{"compound": "MnZrSr2O6", "space_group": "P4/mmm", "method": "PET-OMat-S (machine-learned potential)", "remark": "not the ground state", "incompressibility [GPa]": 139}
{"compound": "NiN6H12O4", "space_group": "C2/m", "system": "[010] axis strained uniaxially by +2.4%", "method": "r2SCAN+rVV10", "maximum site-projected spin moment [Bohr magnetons]": 1.572, "strain energy per atom [meV per atom]": 0.219, "axial stress under uniaxial loading (tensile positive) [GPa]": 0.717}